Computed values

(101) surface of α-cristobalite SiO2 with NH2 at a coverage of 4.9 nm⁻², O atom (bonded to N of the surface) of reacted O3 (split into H2NO (with NH2 from the slab, with no bond to the surface) and O2 (on Si)), adsorbed at a surface density of 0.61 × 10¹⁴ per cm²
functional: r2SCAN ΔSCF on r2SCAN+rVV10 geometries
remark: its lab check passed, but had no case like this; one of several forms of this termination; the surface is metastable, as it has a lower form; other products may be lower; less sure, as electrons probably drifted into a level that the hole pulls down
binding energy Eb of the oxygen 1s level with respect to the vacuum level of the surface without adsorbates (calibrated to one measured line): 537.65 eV
O 1s binding energy shift relative to the substrate peak: 1.30 eV
final-state term of ΔEB(O 1s) relative to the substrate peak: -0.97 eV